| Compound | Space group | Case | Theory | Remark | Boron-11 hyperfine tensor eigenvalue closest to zero [MHz] | ¹¹B principal hyperfine component A2 (intermediate in magnitude) [MHz] | ¹¹B principal hyperfine component Azz (largest in magnitude) [MHz] | Core-polarization contribution to the ¹¹B isotropic hyperfine coupling constant [MHz] |
|---|---|---|---|---|---|---|---|---|
| α-gallium nitride | - | F_N–B_Ga complex, charge +1, spin 1/2, about C1 symmetry, nucleus: B with 3 N at 1.53 Å, part of the defect, 3.71 Å from the atom with the most spin | HSE06 | this charge is never the stable one; in a test radical the isotropic part was over 25% off the all-electron value | 0.62 | -0.98 | -1.05 | -0.02 |
| c-boron nitride | - | point defect Ni_B, charge +1, spin 1, about Cs symmetry, nucleus: B with 4 N at 1.53 to 1.57 Å, 2.61 Å from the atom with the most spin, mean of 2 alike | HSE06 | in a test radical the isotropic part was over 25% off the all-electron value | 0.66 | -3.10 | -4.04 | 0.29 |
| α-quartz silica | P3₂21, No. 154 | S_O–B_Si complex, charge 0, spin 1/2, about C1 symmetry, nucleus: B with 3 O at 1.37 Å, part of the defect, 2.52 Å from the atom with the most spin | HSE06 | in a test radical the isotropic part was over 25% off the all-electron value | 0.68 | -1.35 | -2.13 | 0.23 |